Nb₄AsP₃ (space group C2, No. 5) (biaxial ε∥ = +1.6%, (001) plane) was studied in SevenNet-0 (machine-learned potential), where its cell volume per atom equals 17.0 Å³ per atom.
Ag2ZnSnS4 (space group I-42m) was studied in PBEsol, where its cell volume per atom equals 22.4 Å³ per atom.
Within PBE, Ta₅Ge₃ (space group P6₃/mcm, No. 193) is found to have a cell volume per atom of 16.9 Å³ per atom.
Within r2SCAN+rVV10, Pb₂BiNbO₆ (space group Pmm2, No. 25) (P = 6 GPa) is found to have a cell volume per atom of 15.2 Å³ per atom.
Within PET-OMat-S (machine-learned potential), TiSnS₂Se₂ (space group Cm, No. 8) (uniaxial strain ∥ [100]: -1.2%) is found to have a cell volume per atom of 24.0 Å³ per atom.
Within vdW-DF-C09, HfAuGa (space group P6̄m2, No. 187) (biaxial ε∥ = +4.5%, (0001) plane) (remark: doubtful) is found to have a cell volume per atom of 18.6 Å³ per atom.
Within PBE+D3(BJ), LiSiH3O3 (space group Pna21) is found to have a cell volume per atom of 10.1 Å³ per atom.
Within rSCAN, monoclinic wolframite ScNbO₄ is found to have a cell volume per atom of 11.8 Å³ per atom.